First-principles data

crystal  symmetry  method  result
La2TiIr3Si4  P-4m2  DFT-r2SCAN  C11 193 GPa; C12 138 GPa; C13 124 GPa; C33 217 GPa; C44 52.2 GPa; C66 36.2 GPa
C9H17NO6  #4  r2SCAN+rVV10  C11 32.1 GPa; C12 13.5 GPa; C13 25.7 GPa; C22 31.9 GPa; C23 9.7 GPa; C33 47.5 GPa
MnRu5  #189  DFT-r2SCAN  C11 515 GPa; C12 179 GPa; C13 137 GPa; C33 524 GPa; C44 149 GPa
Mg4Rh2PtAu  R-3m  DFT-r2SCAN  C11 224 GPa; C12 81.2 GPa; C13 69.1 GPa; C33 236 GPa; C44 59.0 GPa; C14 -16.2 GPa